Within SCAN, SrMo2Si2C (space group P4/mmm) (+1.2% shear strain between [100] and [001]) is found to have a near-Fermi-level density of states (DOS, window half-width ≈ 0.2 eV) of 0.403 states/eV per atom.
Within MVS, ZrMo3Ge2 (space group I4mm) is found to have a near-Fermi-level density of states (DOS, window half-width ≈ 0.2 eV) of 0.439 states/eV per atom.
Within DFT (LDA), ZnCuY2As2O2 (space group P-4m2, no. 115) (+1.6% isotropic strain within the (110) plane) is found to have a near-Fermi-level density of states (DOS, window half-width ≈ 0.2 eV) of 0.184 states/eV per atom, a strain energy of 4.131 meV atom⁻¹ and a half-trace of the in-plane stress tensor (compression negative) of 2.543 GPa.
Nb2B (space group R3m) was studied in HSE12s, where its near-Fermi-level density of states (DOS, window half-width ≈ 0.2 eV) equals 0.530 states/eV per atom.